According to r2SCAN on r2SCAN+rVV10 geometries, a surface Ni atom (bonded to 6 Al and 4 Ni, and to C of the adsorbate; level with the adsorbate-free surface's top heavy atom) beside intact adsorbed CO on bare NiAl (110) substrate (areal coverage of 1.08 per square nanometer) has a Bader charge of Ni (ground state) of -1.22 e and a Bader charge of Ni (with the core hole, counting its charge) of -0.54 e.

At the r2SCAN on r2SCAN+rVV10 geometries level, a surface Ni atom (bonded to 5 Si, and to Se of the adsorbate; level with the adsorbate-free surface's top heavy atom) beside reacted H2Se (split into Se (on Ni and Si) and 2 × H (on Si)) on bare, unpassivated NiSi(010) (space group No. 62, Pnma setting, b shortest) (areal coverage of 0.89 per square nanometer) (remark: the thin slab distorts; the surface is metastable, as it has a lower form; other products may be lower) shows a Bader charge of Ni (ground state) of -0.17 e and a Bader charge of Ni (with the core hole, counting its charge) of 0.12 e.